DFT results

r²SCAN + spin-orbit coupling predicts that Ru2FeMgC [#123] has a μ_orb of Fe (spins ∥ c) of 0.065 Bohr magnetons, a μ_orb of C (spins ∥ c) of 0.001 Bohr magnetons and an orbital moment of C for a-axis magnetisation of -0.003 Bohr magnetons.

r²SCAN + spin-orbit coupling gives NiCoY [#74] an orbital moment μL of Y for spins parallel to [0 1 0.85] of -0.001 Bohr magnetons, an orbital moment μL of Co for spins parallel to [0 1 0.85] of 0.075 Bohr magnetons, an orbital moment μL of Ni for spins parallel to [0 1 0.85] of 0.027 Bohr magnetons, an orbital moment μL of Y for spins parallel to [0 1 −0.58] of -0.003 Bohr magnetons, an orbital moment μL of Co for spins parallel to [0 1 −0.58] of 0.072 Bohr magnetons and an orbital moment μL of Ni for spins parallel to [0 1 −0.58] of 0.019 Bohr magnetons.

r²SCAN + spin-orbit coupling gives SrFeO3 [C2221] an orbital moment μL of Fe for b-axis magnetisation of 0.011 Bohr magnetons and a μ_orb of Fe (spins ∥ c) of 0.012 Bohr magnetons.

r²SCAN + spin-orbit coupling predicts that CoMnCaC2 [#119] has a μ_orb of Mn (spins ∥ c) of 0.004 Bohr magnetons, an orbital moment of Mn for a-axis magnetisation of 0.016 Bohr magnetons and an orbital moment of Co for a-axis magnetisation of 0.011 Bohr magnetons.

r²SCAN + spin-orbit coupling predicts that MnV12Ge3 [#47] has an orbital moment of Mn for a-axis magnetisation of 0.004 Bohr magnetons and an orbital moment μL of Mn for b-axis magnetisation of 0.005 Bohr magnetons.

r²SCAN + spin-orbit coupling gives Tl3CaMn2Cl9 [P-3m1] a μ_orb of Mn (spins ∥ c) of 0.005 Bohr magnetons and an orbital moment of Mn for a-axis magnetisation of 0.005 Bohr magnetons.

r²SCAN + spin-orbit coupling gives ZnMnIrO6 [P-31c] an orbital moment μL of Mn for spins parallel to [0.21 0 1] of -0.019 Bohr magnetons, an orbital moment μL of Ir for spins parallel to [0.21 0 1] of -0.021 Bohr magnetons, an orbital moment μL of O for spins parallel to [0.21 0 1] of 0.011 Bohr magnetons, a μ_orb of Mn (spins ∥ [120]) of -0.018 Bohr magnetons, a μ_orb of Ir (spins ∥ [120]) of 0.005 Bohr magnetons and a μ_orb of O (spins ∥ [120]) of 0.011 Bohr magnetons.

r²SCAN + spin-orbit coupling predicts that VZnF5 [#14] has an orbital moment μL of V for spins parallel to [1 0 0.20] of -0.039 Bohr magnetons.

r²SCAN + spin-orbit coupling gives Fe2VB4 [#71] an orbital moment of Fe for a-axis magnetisation of 0.033 Bohr magnetons and an orbital moment μL of Fe for spins parallel to [0 1 0.10] of 0.037 Bohr magnetons.

r²SCAN + spin-orbit coupling gives Al3FeSc3Si2 [#189] a μ_orb of Sc (spins ∥ c) of -0.004 Bohr magnetons, a μ_orb of Fe (spins ∥ c) of 0.059 Bohr magnetons and an orbital moment of Fe for a-axis magnetisation of 0.044 Bohr magnetons.

r²SCAN + spin-orbit coupling predicts that Cr2Pd9Pt [P4/mmm] has a μ_orb of Cr (spins ∥ c) of 0.002 Bohr magnetons and an orbital moment of Cr for a-axis magnetisation of 0.009 Bohr magnetons.

r²SCAN + spin-orbit coupling predicts that MgFeGa [P4/nmm] has a μ_orb of Fe (spins ∥ c) of 0.056 Bohr magnetons, a μ_orb of Ga (spins ∥ c) of 0.000 Bohr magnetons, an orbital moment of Fe for a-axis magnetisation of 0.070 Bohr magnetons and an orbital moment of Ga for a-axis magnetisation of -0.003 Bohr magnetons.

r²SCAN + spin-orbit coupling gives Rh7Mn [#225] a μ_orb of Mn (spins ∥ c) of 0.023 Bohr magnetons and an orbital moment of Mn for a-axis magnetisation of 0.023 Bohr magnetons.

r²SCAN + spin-orbit coupling gives AlPd9Mn2 [#123] a μ_orb of Mn (spins ∥ c) of 0.012 Bohr magnetons and an orbital moment of Mn for a-axis magnetisation of 0.013 Bohr magnetons.

r²SCAN + spin-orbit coupling predicts that Mn2Pt8P [P4/mmm] has a μ_orb of Mn (spins ∥ c) of 0.022 Bohr magnetons, an orbital moment of Mn for a-axis magnetisation of 0.025 Bohr magnetons and an orbital moment of P for a-axis magnetisation of -0.004 Bohr magnetons.

r²SCAN + spin-orbit coupling predicts that Rh4FeMg3 [#47] has a μ_orb of Fe (spins ∥ c) of 0.057 Bohr magnetons and an orbital moment μL of Fe for b-axis magnetisation of 0.056 Bohr magnetons.

r²SCAN + spin-orbit coupling predicts that MnAg2Cl4 [#121] has an orbital moment of Mn for a-axis magnetisation of 0.004 Bohr magnetons and a μ_orb of Mn (spins ∥ [043]) of 0.004 Bohr magnetons.

r²SCAN + spin-orbit coupling gives Sc2Mn2Co15 [R-3m] a μ_orb of Sc (spins ∥ c) of -0.019 Bohr magnetons, a μ_orb of Mn (spins ∥ c) of 0.017 Bohr magnetons, an orbital moment of Sc for a-axis magnetisation of -0.020 Bohr magnetons and an orbital moment of Mn for a-axis magnetisation of 0.011 Bohr magnetons.

r²SCAN + spin-orbit coupling predicts that Mn4WNb [#164] has an orbital moment μL of Nb for spins parallel to [−0.40 −0.81 1] of -0.004 Bohr magnetons, an orbital moment μL of W for spins parallel to [−0.40 −0.81 1] of -0.026 Bohr magnetons, an orbital moment μL of Nb for spins parallel to [0.50 1 0.24] of 0.004 Bohr magnetons and an orbital moment μL of W for spins parallel to [0.50 1 0.24] of -0.012 Bohr magnetons.

r²SCAN + spin-orbit coupling gives Pd5Rh4V4 [#87] a μ_orb of Rh (spins ∥ c) of 0.025 Bohr magnetons and an orbital moment of Rh for a-axis magnetisation of 0.024 Bohr magnetons.

r²SCAN + spin-orbit coupling predicts that Ni3Pd2AuSe8 [R3m] has a μ_orb of Au (spins ∥ c) of 0.012 Bohr magnetons.

r²SCAN + spin-orbit coupling predicts that CrNaCs2Br6 [#164] has an orbital moment μL of Cr for spins parallel to [−0.17 0.17 1] of 0.016 Bohr magnetons and an orbital moment μL of Br for spins parallel to [−0.17 0.17 1] of 0.003 Bohr magnetons.

r²SCAN + spin-orbit coupling predicts that Fe8TaSc3 [#160] has a μ_orb of Ta (spins ∥ c) of -0.022 Bohr magnetons and an orbital moment of Ta for a-axis magnetisation of -0.031 Bohr magnetons.

r²SCAN + spin-orbit coupling gives GaCr2W [#123] a μ_orb of W (spins ∥ c) of -0.020 Bohr magnetons, a μ_orb of Cr (spins ∥ c) of -0.011 Bohr magnetons and an orbital moment of W for a-axis magnetisation of -0.033 Bohr magnetons.